Simulation summary

Within transition-state theory on optB88-vdW//r²SCAN+rVV10, MoOCl4 adsorbed on bare amorphous Al2O3 (1.11 nm² cell, gas at 10 Pa) (remark: not checked against measurements; one patch of a glass that a learned potential made; the adsorbed molecule has a nearly broken bond) is found to have a log10 of the equilibrium fractional coverage of the molecular (non-dissociated) precursor state at 250 °C, ignoring its reactions of 0.0. Within DD-PBE0 on HSE06 geometries, Ru on Zn's site in wurtzite ZnO (P63mc) (charge +1, spin 5/2, about C3v symmetry, nucleus: Ru with 4 O at 2.04 to 2.05 Å, part of the defect and with the most spin) (remark: not checked against measurements) is found to have a quadrupolar coupling constant of ruthenium-101 of 13.8 MHz. Within DD-r²SCAN, the vacancy-Ti pair (VO–TiHf) in ferroelectric orthorhombic HfO2 (lowest-energy configuration for each charge state) (remark: not checked against measurements) is found to have a lowest eigenvalue of the elastic dipole tensor in charge state +2, with the Fermi level at the VBM (positive for lattice expansion) of -14.7 eV, an intermediate principal component of the defect elastic dipole in charge state +2, Fermi energy at the valence-band maximum, positive for a defect that expands the host of -6.2 eV and a maximum principal elastic dipole, charge +2, EF − E_VBM = 0 (positive for expansion) of 0.6 eV. a vacant oxygen site near the boundary between amorphous Al2O3 and the (-201) face of β-phase Ga2O3 (mixed Al/Ga coordination (2 Al, 2 Ga), 0.7 Å inside a-Al2O3 from interface 2) was studied in DFT-r2SCAN (remark: one site in one model; a lower structure may be missing; the same calculation in HSE06 missed its lab check), where its Fermi-level position of the +2/0 charge-state crossover above the β-Ga2O3 VBM equals 2.87 eV. F bound to the Ta vacancy in cubic TaC (Fm-3m) (F next to 5 Ta and 7 C, host C displaced off the lattice sites, including the vacancy's formation, F taken from HF with release of H2, removed Ta referred to the pure element) was studied in RPBE on rescaled r²SCAN geometries (remark: not checked against measurements), where its E_sol (no ZPE) equals 6.06 eV and its energy of solution corrected for zero-point vibrations using r2SCAN frequencies equals 5.99 eV. Within ωB97M-V//ωB97X-D3(BJ), Cl⁺ fragment ion production via e⁻ + CH2ClI → CH2I + Cl⁺ + 2e⁻ in the gas phase is found to have a 0 K thermochemical limit for the reaction of 16.38 eV. Within ωB97M-V//ωB97X-D3(BJ), gaseous BH2(AsH3) (name: (arsine)dihydridoboron) (remark: the neutral has a lower form) is found to have an energy change of the cation on relaxation from the neutral geometry of -0.24 eV. Within rev-vdW-DF2, MoOI on the Mo/Si-terminated (110) surface of tetragonal MoSi2 is found to have a minimum adsorbate–surface Mo–Si distance of 2.37 angstrom, a shortest Mo-Mo bond length at the adsorbate/surface interface of 2.84 angstrom, a minimum adsorbate–surface I–Mo distance of 2.91 angstrom, a minimum adsorbate–surface O–Mo distance of 2.07 angstrom, a r(Mo–I) within the adsorbate of 2.74 angstrom and a r(Mo–O) within the adsorbate of 1.80 angstrom. Within PBE0-D3(BJ)/SMD//B3LYP-D4 with no outer waters and a literature proton hydration energy, the aqueous equilibrium [Pt(OH)2(H2O)2] ⇌ [Pt(OH)3(H2O)]⁻ + H⁺ (remark: the same calculation in ωB97M-V/SMD missed its lab check; the method's mean absolute error on like measurements is 4.1 log units) is found to have a dissociation constant (pKa, 25 °C) of 10.1. interstitial N at the Σ5 (310)[001] symmetric tilt grain boundary in θ-CuAl2 (solute concentration at the boundary of 1 atom/0.91 nm²) was studied in DFT-r2SCAN (remark: not checked against measurements), where its lowest segregation energy relative to an interstitial site in bulk CuAl2 (negative = favored) equals -0.18 eV. Within HSE06 ΔSCF, a Si atom (bonded to 1 O at 1.70 Å and 1 N at 1.71 Å with an angle of 104°; 0.0 Å from the defect's centre; 0.2 Å into the amorphous Si3N4 from the interface) at a Si dangling bond (backed by two N and one O) (charge -1; 0.2 Å into the amorphous Si3N4 from the interface) in a stack of SiO2/Si3N4 (remark: atoms' shifts narrowly missed their lab check; one small model of the interface; the frozen core made Si's shifts 12% too large in test molecules) is found to have a Si 2p BE shift (reference: mean peak position inside the amorphous Si3N4, defect absent) of -1.38 eV. Within RPBE on r²SCAN geometries, W substituted at the Ti position in non-crystalline TiN (site-averaged) (remark: not checked against measurements; a learned potential made the glass) is found to have an E_sub with μ_W and μ_Ti set to the bulk elements of 2.50 eV. the aqueous conversion of [Ba(NH3)(OH)(H2O)6]⁺ (distorted square antiprismatic, singlet) to [Ba(NH3)(OH)(H2O)5]⁺ (capped octahedral, singlet) (stoichiometry completed with H₂O(l)) was studied in PBE0-D3(BJ)/SMD//B3LYP-D4 with no outer waters (remark: not checked against measurements), where its standard ΔG at 25 °C equals 14.0 kJ mol⁻¹. An ordered monolayer of the silanetriol C18H40O3Si (O-H* + R-Si(OH)3 → O-Si(OH)2R* + H2O, R = octadecyl) on 4H-SiC(0001), with one OH on each top Si atom was studied in rev-vdW-DF2 (remark: not checked against measurements; on the hexagonally stacked one of this polytype's two terraces; the silanes aren't cross-linked; a small difference, which magnifies errors; at one density or more, a proton has passed between the heads, so the equation gives their average form), where its reaction energy ΔEr per molecule inserted into the monolayer (from 3.49 to 4.07 molecules/nm², negative if downhill) equals -2.0 eV. Within HISS, a substitutional Ge impurity at the Al site (GeAl) in AlN (net magnetization 0 μB (q = +1), 1 μB (q = 0)) (remark: one charge is never the lowest (negative U)) is found to have a mass-weighted displacement ΔQ between charge states +1 and 0 of 2.42 amu^½ Å and a maximum atomic displacement between charge states +1 and 0 of 0.21 angstrom. a C dangling bond (backed by three Si, a C adatom over a second-layer C) with added H near the interface of SiO2 on the polar faces of 4H-SiC (0.4 Å into the a-SiO2 from interface 1, (0001) Si face of 4H-SiC in contact with SiO2) was studied in DFT-HSE06 (remark: one site in one model), where its spin-only total magnetic moment of the supercell, charge state 0 equals 0.00 Bohr magnetons. A Ga atom (bonded to 4 O; 2.65 Å from the defect) at interstitial H (charge +1; as a hydroxyl; nearest metals Ga at 2.4 Å, Ga at 2.4 Å, Zn at 2.4 Å, Ga at 2.7 Å and Zn at 2.8 Å) in amorphous mixed oxide of indium, gallium and zinc in the atomic proportions 1:2:1 was studied in HSE06 on r²SCAN geometries (remark: such values missed their lab check; a learned potential made the glass), where its ⁷¹Ga quadrupolar coupling constant C_Q equals 16.8 MHz. The reaction Ru(tmm)(CO)3 → Ru(tmm)(CO)2* + CO (Ru(tmm)(CO)3 = tricarbonyl(trimethylenemethane)ruthenium) at a full inhibitor layer of butanethiol (bound by BuSH + OH* → C4H9S* + H2O; 3.0 per nm²), less one molecule per cell, on hydroxylated monoclinic ZrO2(-111), with 4.5 bridging OH per nm² (1.33 nm² cell) was studied in optB88-vdW//r²SCAN+rVV10 (remark: not checked against measurements; from a constrained structure, not a true saddle; the constraint may raise the top), where its ETS relative to the separated reactants equals 0.89 eV, its activation barrier from the adsorbed state equals 2.02 eV and its inhibitor-induced shift in transition-state energy (inhibited minus uninhibited surface, each at its best site) equals 0.25 eV. A vacant Ti site (VTi) in tetragonal Al3Ti (I4/mmm) (D0_22 structure) was studied in DFT-r2SCAN, where its relaxation volume in a 108-site supercell equals -2.3 Å³. Within PBE0-D3(BJ)//ωB97X-D3(BJ), the gas-phase dissociative electron attachment e⁻ + BCl(OiPr) → B(OiPr) + Cl⁻ (remark: not checked against measurements) is found to have a 0 K thermochemical limit for the reaction of -0.10 eV. An O atom (bonded to 2 In and 1 Zn; 3.63 Å from the defect) at an O vacancy (charge 0; the missing O was bonded to 2 In and 2 Zn; nearest metals Zn at 1.7 Å, In at 1.8 Å, In at 2.1 Å, Zn at 2.9 Å and Zn at 3.5 Å) in amorphous In-Zn mixed oxide with a molar In-to-Zn ratio of 1:2 was studied in DFT-r2SCAN (remark: such values missed their lab check; a learned potential made the glass; it may ionize in a larger cell), where its oxygen-17 quadrupolar coupling C_Q equals 3.48 MHz and its asymmetry parameter of the nuclear quadrupole interaction equals 0.18. the reaction CCHCHCHC* → CHCHCHC* + C* on Ru(0001) was studied in RPBE//rev-vdW-DF2, where its activation barrier relative to the adsorbed reactant equals 1.67 eV. NbH3(ads) → NbH2(ads) + H(ads) on Si-terminated NbSi2(10-12) was studied in r²SCAN+rVV10//rev-vdW-DF2 (remark: this method puts whole depositions too far uphill; the surface itself rearranges), where its reaction energy relative to isolated adsorbed species, without coadsorbate interactions equals -0.39 eV. Within a mean-field microkinetic model on RPBE//rev-vdW-DF2 (worse than guessing on published processes), thermal ALD of TiAl on the Al-terminated (110) face of γ-TiAl with TiI4 in the first half-cycle and Al(CH3)3 in the second (doses: 10 Pa for 2 s then 100 Pa for 10 s, with 5 s purges) (remark: this model missed its lab check; saturation is unsure, as dense layers rebuild the surface; no growth of TiAl, with solid C favoured; that may be false, as this functional puts deposition too far uphill; the co-reactant alone keeps depositing its own metal; not yet steady) is found to have a net GPC (Al, 300 °C) of 0.29 atoms/nm² and a net GPC (Ti, 300 °C) of 0.00 atoms/nm².